Computed values

Compound	Space group	Functional	Remark	Result
Ag2MnGeSe4	I-42m	DFT (LDA)	not the ground state	net magnetic moment μ 0.62 μ_B/atom
LaScO3	Pmm2	DFT-PBE	-	E$_{form}$ -3.25 eV per atom